Calculated properties

Ba2MnRuO6 in I4/mmm, No. 139; r²SCAN+U; bulk modulus: 145 GPa